Simulation summary

antipolar orthorhombic (Pbca) HfO<sub>2</sub> doped with 12.5 cat.% Ti, clamped to the polar phase's (001) plane at 0% biaxial strain, in its own lowest orientation, one quasi-random Hf28Ti4O64 cell
functional: r²SCAN+rVV10
mean net Bader charge of Ti: 2.36 e
mean net Bader charge of Hf: 2.73 e
mean net Bader charge of O: -1.34 e

TiN(111), with a full layer of O in the places of the next N, and H on one O in three, Hf atom (in C12H35HfN4; bonded to 4 N, and to O of the surface) of reacted Hf(NEtMe)4 (turned into C12H35HfN4 (with H3 from the slab, on O)), coverage 0.62 per nm²
functional: r²SCAN ΔSCF on r²SCAN+rVV10 geometries
remark: its lab check passed, but had no case like this; an idealized termination; its calibration, in a metal, may not carry over; other products may be lower; less sure for a transition metal in a compound
Hf 4f7/2 core-level binding energy (CLBE, Fermi-level reference, aligned to one measured peak): 17.13 eV

pristine GaP(110) surface, etch step (*P)2(*PF)GaF → the surface without it + GaF(g) (GaF leaving; once the site has reacted with 1 F2), 1.25 nm² cell
functional: r²SCAN+rVV10
zero-point vibrational energy correction to the reaction energy, final state the separated products: -0.08 eV

Mo2C in Pbcn, Mn migration by the vacancy mechanism, on Mo's site, paired with a vacancy of Mo, axes a < c < b
functional: PBEsol on r²SCAN geometries
remark: the same calculation in r2SCAN missed its lab check; a lower path may be missing
extrinsic diffusion activation energy (fixed vacancy concentration): 2.58 eV

clean α-Al<sub>2</sub>O<sub>3</sub>(0001), etch step CF4(g) → CF2 (on 1 O) + 2 F (each on 1 Al), with the surface's O-Al formed, and O-Al parted (CF4 breaking its C-F bond), 1.37 nm² cell
functional: r²SCAN+rVV10
ZPVE correction to the activation barrier from the adsorbed state: -0.03 eV
zero-point vibrational energy correction to the TS energy, with separated reactants as the zero of energy: 0.00 eV
ZPE correction to E<sub>ads</sub> before reaction: 0.03 eV
change in zero-point energy from the separated reactants to the product: 0.00 eV

NH2 adsorbed on Mo(321) precovered with 12.6 NH per nm², 1.11 nm² cell
functional: rev-vdW-DF2
remark: this method missed its lab check on clean surfaces
ΔE<sub>form</sub> (ref. NH<sub>3</sub>(g) and H<sub>2</sub>(g)): -1.58 eV
weakening of adsorption relative to the clean surface (positive if weaker): 0.15 eV

In-Ga-Zn oxide (amorphous, 4:2:3 metal atomic ratio), O atom (neighbours Zn at 1.92 Å (which has 3 O), Ga at 2.10 Å (5 O), In at 2.10 Å (5 O), In at 2.58 Å (6 O); 3.3 Å from the defect) at an O vacancy (charge 0; the missing O was bonded to 1 In, 1 Ga and 1 Zn; nearest metals Ga at 1.5 Å, In at 1.7 Å, Zn at 2.3 Å, In at 3.2 Å and Zn at 3.4 Å), 1 eV broadening, energy scale calibrated to ZnO's measured peak
functional: r²SCAN with half a core hole
remark: such values missed their lab check; a learned potential made the glass
E<sub>onset</sub> (O K-edge, σ = 0.25 Mb): 531.39 eV
centre of gravity of the oxygen K-edge X-ray absorption spectrum over 528–548 eV: 538.30 eV
O K-edge XAS peak position (1st of 4 peaks): 533.1 eV
O K-edge NEXAFS peak energy (2nd peak out of 4): 536.1 eV
photon energy at the 3rd of 4 O K-edge absorption maxima: 540.2 eV
position of the 4th of 4 absorption peaks at the O K edge: 546.9 eV

amorphous indium zinc oxide with an atomic In:Zn ratio of 5:1, O atom (bonded to 4 In; 3.08 Å from the defect) at an O vacancy holding two H (charge 0; as two H on metals; the missing O was bonded to 2 In and 1 Zn; nearest metals Zn at 2.0 Å, In at 2.2 Å, In at 2.5 Å, Zn at 2.7 Å and In at 3.5 Å)
functional: r2SCAN meta-GGA
remark: such values missed their lab check; a learned potential made the glass; includes a lasting rearrangement of the glass
¹⁷O quadrupole coupling constant (C_Q): -1.95 MHz
η<sub>Q</sub>: 0.44

C at the coincidence interface of Cu(111) with W(110), one solute atom per 1.11 nm², matched at 10:8 surface cells, rotated by 5.3°, W strained by -0.3% and -2.3%
functional: r2SCAN meta-GGA
remark: this method missed its lab check; an idealized interface, with no sites tried inside the W; the conductor would break within itself first
Rice-Wang change in work of separation per solute atom, solute on the Cu fracture surface (negative if embrittling): 1.61 eV
ΔW<sub>sep</sub> (solute on the Cu fracture surface): 0.23 J/m2

α-cristobalite SiO2(101) with 4.9 single silanols per nm², reaction O-Cu(hfac)* + H2O → O-Cu(OH)* + Hhfac (co-reactant's ligand exchange; following O-H* + Cu(hfac)2 → O-Cu(hfac)* + Hhfac; the grafted Cu is bonded to one O of the surface), 1.63 nm² cell
functional: transition-state theory on HSE06-D3(BJ)//r²SCAN+rVV10
remark: r2SCAN+rVV10 missed its lab check on barriers; a higher saddle may lie on the way; the products lie above the transition state
log10 k (s⁻¹) for barrier crossing from the adsorbed state, 400 °C: 3.7

the gas-phase protolysis Ga(C2H5)3 + HBr → Ga(C2H5)2Br + C2H6
functional: transition-state theory with Eckart tunneling on r²SCAN-D4//ωB97X-D3(BJ)
remark: the same calculation in ωB97M-V missed its lab check on rates
log10 k at 100 °C (high-pressure limit, k in cm³ molecule⁻¹ s⁻¹): -11.9
log10 k at 200 °C (high-pressure limit, k in cm³ molecule⁻¹ s⁻¹): -12.2
log10 k at 300 °C (high-pressure limit, k in cm³ molecule⁻¹ s⁻¹): -12.4
log10 k at 400 °C (high-pressure limit, k in cm³ molecule⁻¹ s⁻¹): -12.5

TiSi<sub>2</sub> in Cmcm, orthorhombic, vacancy-mediated migration of Mn, on Ti's site, paired with a vacancy of Ti, axes a < c < b
functional: PBEsol on r²SCAN geometries
remark: not checked against measurements
solute–vacancy binding energy (positive = attractive): 0.04 eV

amorphous Ga-Zn oxide (Ga:Zn = 5:1), O atom (bonded to 3 Ga; 2.18 Å from the defect) at an O vacancy holding one H (charge +1; as H on metal; the missing O was bonded to 3 Ga; nearest metals Ga at 1.6 Å, Ga at 1.9 Å, Ga at 2.3 Å, Ga at 3.2 Å and Ga at 3.6 Å)
functional: LAK on r²SCAN geometries
remark: such values missed their lab check; a learned potential made the glass; includes a lasting rearrangement of the glass
¹⁷O quadrupole coupling constant (C_Q): 5.13 MHz

AlH2Cl adsorbed on Al-terminated Ni2Al3(10-11)
functional: r²SCAN+rVV10//rev-vdW-DF2
remark: the same calculation in rev-vdW-DF2 missed its lab check
adsorption energy (negative values indicate binding): -2.48 eV
formation energy, ΔE<sub>form</sub>, using solid Al, HCl gas and H<sub>2</sub> gas as references: -2.58 eV

hexagonal La<sub>2</sub>O<sub>3</sub>, V<sub>O</sub>–N<sub>O</sub> complex, charge 0, spin 1/2, on the O site with 6 La at a mean 2.73 Å and the O site with 4 La at a mean 2.39 Å, about Cs symmetry, nucleus: La with 7 O at 2.35 to 2.75 Å, 3.82 Å from the atom with the most spin, mean of 2 alike
functional: HSE06 hybrid DFT
remark: the isotropic part lacks core polarization
lanthanum-139 principal hyperfine constant closest to zero: 11.1 MHz
¹³⁹La A-tensor principal component (intermediate in magnitude): 11.2 MHz
largest-magnitude principal value of the ¹³⁹La hyperfine tensor: 11.7 MHz

pristine m-HfO<sub>2</sub>(001), ordered monolayer of the thiol C11H22S (R-SH → RS* + H*, R = undec-10-enyl, H* on a surface anion), 3.79 molecules per nm², 1 per cell
functional: rev-vdW-DF2
remark: this kind of calculation missed its lab check
SAM thickness (uncoated surface's top atom to molecules' top atom, H atoms excluded): 10.4 angstrom

zinc-blende GaAs in F-43m, Si on As's site next to a vacancy of As, charge -1, spin 1/2, about C1 symmetry, nucleus: Ga with 4 As at 2.45 to 2.46 Å, 4.13 Å from the atom with the most spin
functional: PBEsol on HSE06 geometries
remark: this charge is never the stable one
N↑ − N↓ in the atom's Voronoi cell: 0.028 electrons

clean RuO<sub>2</sub>(110), ordered monolayer of the amine C6H7N (R-NH2 → RNH2*, R = phenyl)
functional: BEEF-vdW on rev-vdW-DF2 geometries
remark: this kind of calculation missed its lab check; r2SCAN+rVV10's magnetism here may be an artefact; at one density or more, without spin, though the layer may be magnetic
most stable coverage by energy per molecule (among 2.55, 3.4 and 5.1): 2.55 molecules/nm²

amorphous indium zinc oxide with an atomic In:Zn ratio of 1:1, O atom (of those within 4 Å) whose 1s level changes most at interstitial H (charge -1)
functional: r²SCAN ΔSCF
remark: not checked against measurements; a learned potential made the glass; some sites may ionize in a larger cell; some sites aren't minima in HSE06; some sites include a lasting rearrangement of the glass; most sites probably have a lower form
1σ spread of the O 1s core-level binding-energy shift over 29 sites: 0.34 eV

β-Si<sub>3</sub>N<sub>4</sub>(0001) surface terminated with 6.0 NH<sub>2</sub> and 6.0 NH per nm², band of the symmetric C-H stretch of CH3 bonded to O (2 modes per cell) at the reacting site after the step N-H* + SiPh(OMe)3 → N-SiPh(OMe)2* + MeOH, 1.5 nm² cell
functional: rev-vdW-DF2
remark: such values missed their lab check in r2SCAN+rVV10; the product may have lower forms
harmonic band position averaged over modes with intensities as weights: 2903 cm-1

monoclinic ZrO<sub>2</sub> in P2<sub>1</sub>/c, monoclinic, N<sub>O</sub>–Cl<sub>O</sub> complex, charge +1, spin 1/2, on the O site with 3 Zr at a mean 2.09 Å and the O site with 3 Zr at a mean 2.09 Å, about C1 symmetry, nucleus: N with 3 Zr at 2.16 to 2.23 Å, part of the defect and with the most spin
functional: HSE06 hybrid DFT
remark: this charge is never the stable one
¹⁴N isotropic hyperfine coupling constant: 18.0 MHz
¹⁴N anisotropic hyperfine constant b (A∥ = a + 2b): 36.5 MHz
¹⁴N nuclear quadrupole coupling constant: 6.18 MHz
quadrupolar asymmetry parameter η<sub>Q</sub>: 0.03
N↑ − N↓ in the atom's Voronoi cell: 0.860 electrons
PAW-sphere s spin population of the atom: 0.017 electrons

normal Si-Si linkage near the interface of Si-lattice-matched strained Si<sub>0.75</sub>Ge<sub>0.25</sub>(001) with SiO<sub>2</sub>, 1.6 Å into the Si0.75Ge0.25 from interface 1, total charge 0, reaction: Si-Si + H2S → Si-SH + H-Si
functional: HISS
remark: one path at one site in one model; an end point may not be fully relaxed; more than one step, with one saddle converged; the reactants have a lower arrangement; not checked against measurements
energy barrier from the initial state to the transition state: 2.26 eV

AlN, Y<sub>Al</sub>–O<sub>N</sub> complex, charge 0, spin 1/2, about C1 symmetry, nucleus: Al with 4 N at 1.87 to 1.90 Å, 3.09 Å from the atom with the most spin
functional: DD-PBE0 on HSE06 geometries
remark: this charge is never the stable one
aluminum-27 nuclear quadrupole coupling eQV_zz/h: 1.99 MHz
N↑ − N↓ in the atom's Voronoi cell: 0.011 electrons

clean InAs(110), reaction N (adatom) + As (top layer) → N (top layer) + As (adatom) (incorporation of an adatom), 1.57 nm² cell
functional: r²SCAN+rVV10
Bader charge on the N atom in the adatom position: -1.12 e